CsCl-type YZn, -3% uniaxial strain along [001] | r²SCAN | density of electronic states g(E) within roughly 0.2 eV on either side of the Fermi level: 0.905 states/eV per atom | avg. Fermi velocity v_F: 3.665 10⁵ m/s | free-carrier plasma energy averaged over all directions: 4.442 eV | intraband plasma frequency ω_p (E ∥ ab): 4.513 eV | bare c-axis plasma frequency ω_p,c: 4.298 eV | product of resistivity and electron mean free path, averaged over directions: 11.46 10⁻¹⁶ Ω m²
fluorite-type LaH2 (Fm-3m) | LDA | density of electronic states g(E) within roughly 0.2 eV on either side of the Fermi level: 0.323 states/eV per atom | avg. Fermi velocity v_F: 5.013 10⁵ m/s
Ta₃Au (No. 223), on the lattice of Zr3Au | PBEsol | density of electronic states g(E) within roughly 0.2 eV on either side of the Fermi level: 1.543 states/eV per atom
TaTiC (P3m1), on the lattice of TaVC | r²SCAN | density of electronic states g(E) within roughly 0.2 eV on either side of the Fermi level: 0.771 states/eV per atom | avg. Fermi velocity v_F: 3.290 10⁵ m/s | free-carrier plasma energy averaged over all directions: 4.763 eV | intraband plasma frequency ω_p (E ∥ ab): 4.799 eV | bare c-axis plasma frequency ω_p,c: 4.691 eV | product of resistivity and electron mean free path, averaged over directions: 8.077 10⁻¹⁶ Ω m²
molybdenum monoboride (No. 187), on the lattice of MoC | r²SCAN | density of electronic states g(E) within roughly 0.2 eV on either side of the Fermi level: 0.815 states/eV per atom | avg. Fermi velocity v_F: 4.629 10⁵ m/s
Pd₂AuAgSn (No. 156), on the lattice of Pd2AuInSn | PBEsol | density of electronic states g(E) within roughly 0.2 eV on either side of the Fermi level: 0.417 states/eV per atom | free-carrier plasma energy averaged over all directions: 6.056 eV | intraband plasma frequency ω_p (E ∥ ab): 6.470 eV | bare c-axis plasma frequency ω_p,c: 5.126 eV | product of resistivity and electron mean free path, averaged over directions: 11.23 10⁻¹⁶ Ω m² | basal-plane ρλ: 10.10 10⁻¹⁶ Ω m²
MgAg2Cd (Fm-3m) | LDA | density of electronic states g(E) within roughly 0.2 eV on either side of the Fermi level: 0.255 states/eV per atom | avg. Fermi velocity v_F: 13.83 10⁵ m/s
hexagonal niobium diboride | PBEsol | density of electronic states g(E) within roughly 0.2 eV on either side of the Fermi level: 0.339 states/eV per atom | avg. Fermi velocity v_F: 8.239 10⁵ m/s | free-carrier plasma energy averaged over all directions: 8.502 eV | intraband plasma frequency ω_p (E ∥ ab): 8.361 eV | bare c-axis plasma frequency ω_p,c: 8.777 eV | product of resistivity and electron mean free path, averaged over directions: 6.060 10⁻¹⁶ Ω m²
rock-salt cadmium telluride | PBEsol | density of electronic states g(E) within roughly 0.2 eV on either side of the Fermi level: 0.466 states/eV per atom | avg. Fermi velocity v_F: 5.935 10⁵ m/s | energy relative to zinc blende: 125.0 meV atom⁻¹
hexagonal close-packed zinc, +1.2% biaxial strain in the (0001) plane | PBEsol+D3(BJ) (remark: doubtful: the average over energy may be far from the value at the Fermi level itself, and can even change the other way) | density of electronic states g(E) within roughly 0.2 eV on either side of the Fermi level: 0.197 states/eV per atom
AgCuRu (No. 156) | optB88-vdW | density of electronic states g(E) within roughly 0.2 eV on either side of the Fermi level: 0.980 states/eV per atom | avg. Fermi velocity v_F: 3.838 10⁵ m/s
NiPtAl (No. 107) | PBE | density of electronic states g(E) within roughly 0.2 eV on either side of the Fermi level: 0.435 states/eV per atom | avg. Fermi velocity v_F: 5.226 10⁵ m/s
B2 MgAg (Pm-3m), +4.5% biaxial strain in the (001) plane, other dimensions held | LDA | density of electronic states g(E) within roughly 0.2 eV on either side of the Fermi level: 0.279 states/eV per atom | avg. Fermi velocity v_F: 12.76 10⁵ m/s | E_strained − E_unstrained: 34.13 meV atom⁻¹ | average in-plane stress (σ_xx + σ_yy)/2 (tensile > 0): 6.612 GPa
Heusler ScPd₂In | PBEsol | density of electronic states g(E) within roughly 0.2 eV on either side of the Fermi level: 0.496 states/eV per atom | avg. Fermi velocity v_F: 6.432 10⁵ m/s | Hill-averaged shear modulus G_H: 42.40 GPa | Hill-averaged Young's modulus: 115.3 GPa | elastic tensor component C11: 163.7 GPa | elastic tensor component C12: 123.8 GPa
BaGe (Cmcm), on the lattice of BaSi | PBE | density of electronic states g(E) within roughly 0.2 eV on either side of the Fermi level: 0.382 states/eV per atom
RuCu₂ (No. 139) | r²SCAN | density of electronic states g(E) within roughly 0.2 eV on either side of the Fermi level: 0.762 states/eV per atom | avg. Fermi velocity v_F: 4.403 10⁵ m/s | free-carrier plasma energy averaged over all directions: 6.555 eV | intraband plasma frequency ω_p (E ∥ ab): 7.524 eV | bare c-axis plasma frequency ω_p,c: 3.961 eV | product of resistivity and electron mean free path, averaged over directions: 6.460 10⁻¹⁶ Ω m²